With r²SCAN+rVV10, we obtain for chalcopyrite CuAlTe2(110) covered by AlB2-type YSi2(11-20), coincidence cell 2 a minimum distance across the interface d_min of 2.29 Å and an interface dipole (ID) of -0.663 eV.
With r²SCAN+rVV10, we obtain for orthorhombic BiF3(100) covered by B2 VTc(111) a minimum distance across the interface d_min of 1.79 Å and an interface dipole (ID) of -2.64 eV.
Calculations on orthorhombic GeSe(100) covered by kagome CoSn(0001) with r²SCAN+rVV10 yield a minimum distance across the interface d_min of 2.28 Å and an interface dipole (ID) of 0.563 eV.
Calculations on tetragonal ZnF2(110) covered by orthorhombic ZrPtGe(001) with r²SCAN+rVV10 yield a minimum distance across the interface d_min of 2.22 Å and an interface dipole (ID) of -0.554 eV.
With r²SCAN+rVV10, we obtain for orthorhombic LaFeO3(100) covered by face-centered cubic Ag(110) a minimum distance across the interface d_min of 2.30 Å and an interface dipole (ID) of 0.319 eV.
With r²SCAN+rVV10, we obtain for orthorhombic BeSiN2(100) covered by α-Al(111), coincidence cell 3 a minimum distance across the interface d_min of 1.91 Å and an interface dipole (ID) of -0.115 eV.
With r²SCAN+rVV10, we obtain for hexagonal CdSe(10-10) covered by bcc Nb(110) a minimum distance across the interface d_min of 2.63 Å and an interface dipole (ID) of -0.200 eV.
Calculations on cubic InP(110) covered by rhombohedral Zr3O(11-23) with r²SCAN+rVV10 yield a minimum distance across the interface d_min of 2.47 Å and an interface dipole (ID) of -1.06 eV.
With r²SCAN+rVV10, we obtain for hexagonal NaO(0001) covered by hexagonal Mg(0001), coincidence cell 2 a minimum distance across the interface d_min of 1.91 Å and an interface dipole (ID) of 2.15 eV.
Calculations on orthorhombic BeSiN2(010) covered by orthorhombic PtGe(101), coincidence cell 2 with r²SCAN+rVV10 yield a minimum distance across the interface d_min of 1.89 Å and an interface dipole (ID) of 0.418 eV.
Calculations on P63/mmc Ti3SiC2(0001) on P-3m1 La2O3(0001) with r²SCAN+rVV10 yield a minimum distance across the interface d_min of 2.08 Å and an interface dipole (ID) of 3.03 eV.
Calculations on P63/mmc Mg(10-10) on R3m GeTe(11-20) with r²SCAN+rVV10 yield a minimum distance across the interface d_min of 2.66 Å and an interface dipole (ID) of -0.870 eV.
With r²SCAN+rVV10, we obtain for enargite-type Cu3PSe4(010) covered by hexagonal WN(0001) a minimum distance across the interface d_min of 2.47 Å and an interface dipole (ID) of 0.676 eV.
With r²SCAN+rVV10, we obtain for P4/mmm PdHg(101) on P41212 TeO2(101) a minimum distance across the interface d_min of 2.38 Å and an interface dipole (ID) of 0.345 eV.
With r²SCAN+rVV10, we obtain for Fd-3m ZrMo2(110) on Pnna SnWO4(010) a minimum distance across the interface d_min of 2.07 Å and an interface dipole (ID) of 0.173 eV.
Calculations on rhombohedral RbYS2(10-14) covered by cubic PdCu3(110) with r²SCAN+rVV10 yield a minimum distance across the interface d_min of 2.22 Å and an interface dipole (ID) of 1.60 eV.
Calculations on monoclinic Ta2O5(100) covered by tetragonal MoO2(101) with r²SCAN+rVV10 yield a minimum distance across the interface d_min of 2.07 Å and an interface dipole (ID) of -1.87 eV.
With r²SCAN+rVV10, we obtain for Fm-3m Au(100) on I4/mmm CaO2(001) a minimum distance across the interface d_min of 2.72 Å and an interface dipole (ID) of 0.918 eV.
Calculations on Fd-3m C(110) on Pn-3m Cu2O(110) with r²SCAN+rVV10 yield a minimum distance across the interface d_min of 1.97 Å.
With r²SCAN+rVV10, we obtain for rhombohedral NaYS2(10-14) covered by face-centered cubic Ag(110), coincidence cell 4 a minimum distance across the interface d_min of 2.52 Å and an interface dipole (ID) of 1.06 eV.
With r²SCAN+rVV10, we obtain for cubic GaN(110) covered by tetragonal Pd4S(100) a minimum distance across the interface d_min of 2.06 Å and an interface dipole (ID) of -0.0655 eV.
Calculations on P4/mmm MnPt(001) on I4/mmm Ba2ZrO4(001) with r²SCAN+rVV10 yield a minimum distance across the interface d_min of 3.25 Å and an interface dipole (ID) of 1.82 eV.
With r²SCAN+rVV10, we obtain for P-6m2 TaN(10-10) on Fm-3m SrSe(100) a minimum distance across the interface d_min of 2.89 Å and an interface dipole (ID) of 0.975 eV.
With r²SCAN+rVV10, we obtain for cubic CaF2(111) covered by hexagonal Ti2AlC(0001) a minimum distance across the interface d_min of 2.23 Å and an interface dipole (ID) of 2.43 eV.
With r²SCAN+rVV10, we obtain for Pm-3m ScF3(110) on P3221 SiO2(01-11) a minimum distance across the interface d_min of 1.61 Å.
Calculations on orthorhombic PdP2O6(010) covered by cubic LaS(100) with r²SCAN+rVV10 yield a minimum distance across the interface d_min of 2.32 Å.
Calculations on zircon-type GdVO4(100) covered by orthorhombic Cu2GeTe3(101) with r²SCAN+rVV10 yield a minimum distance across the interface d_min of 1.98 Å and an interface dipole (ID) of -0.101 eV.
Calculations on Fm-3m Ag(110) on R-3m SrCN2(01-12) with r²SCAN+rVV10 yield a minimum distance across the interface d_min of 2.36 Å and an interface dipole (ID) of 1.38 eV.
Calculations on tetragonal InGaSb2(100) [zincblende (110)] covered by monoclinic Sr2Ru3O10(110) with r²SCAN+rVV10 yield a minimum distance across the interface d_min of 1.78 Å and an interface dipole (ID) of 0.434 eV.
Calculations on orthorhombic SrZnO2(001) covered by fcc Pt(111) with r²SCAN+rVV10 yield a minimum distance across the interface d_min of 2.07 Å and an interface dipole (ID) of 1.84 eV.
With r²SCAN+rVV10, we obtain for cubic SiGe(110) covered by α-Al(110) a minimum distance across the interface d_min of 2.50 Å and an interface dipole (ID) of -0.957 eV.
Calculations on tetragonal Ga2AsP(100) [zincblende (110)] covered by cubic ThN(111), coincidence cell 4 with r²SCAN+rVV10 yield a minimum distance across the interface d_min of 2.74 Å and an interface dipole (ID) of -0.846 eV.